DFT results

* ScHfFeIr in F4̄3m, 193Ir Mössbauer spectrum: r2SCAN meta-GGA Ir IS vs. Ir metal 2.01 mm/s
* Y₄Zn₃Sn in R3̄m: r2SCAN meta-GGA reflectance dip wavelength 460 nm, reflectance at the dip 51 %
* CaPd₆Au₆ in Immm: r2SCAN meta-GGA unscreened Drude plasma energy 4.76 eV, smallest principal Drude plasma energy ħω_p 4.70 eV, localized surface plasmon resonance quality factor −ε1/ε2 at 633 nm 0.36, solar absorptivity of the opaque material 36 %, light transmittance τv of a 10 nm layer 31 %, spectral extent of optical hyperbolicity 0.00 eV
* Ba₂Ag in Pnma: r2SCAN meta-GGA principal EFG component Vzz at the Ag site -1.91 ×10²¹ V/m², Ag quadrupolar asymmetry parameter ηQ 0.78